Simulation summary

| Formula | System | Theory | Remark | Result |
|---|---|---|---|---|
| interstitial C at the hcp Ru (12 -10 -2 3)/(-4 -6 10 13) asymmetric 53° boundary | site ranked 50 of 123 from the most stable by a learned potential, 0.77 solute atoms per nm² | r2SCAN + Landauer transport | this method missed its lab check on pure metals' clean boundaries | solute contribution to the specific grain boundary resistance 0.020 fΩ m²; specific resistance 0.807 fΩ m²; mean reflection probability, electrons incident from (12 -10 -2 3) grain 52.6 %; mean reflection probability, electrons incident from (-4 -6 10 13) grain 59.7 %; areal Landauer conductance 0.6956 ×10¹⁵ S/m² |
| Mn at the Σ13 (320)[001] symmetric tilt grain boundary in fcc Cu | substituting for Cu, 4.34 solute atoms per nm² | LDA + Landauer transport | the same calculation in r2SCAN missed its lab check on pure metals' clean boundaries; what a magnetic solute adds depends strongly on the functional; may not be converged | solute contribution to the specific grain boundary resistance 0.167 fΩ m²; specific resistance 0.281 fΩ m²; R̄ 24.7 %; areal Landauer conductance 0.8790 ×10¹⁵ S/m² |